At the r2SCAN+rVV10 level, an O atom (bonded to H and C) of intact adsorbed tBuCOOH on bare Co(0001) (coverage 1.19 per nm²) shows a d(O–H) of 1.00 Å, a d(O–C) of 1.31 Å and a vertical distance above the highest heavy atom of the adsorbate-free surface of 3.1 Å.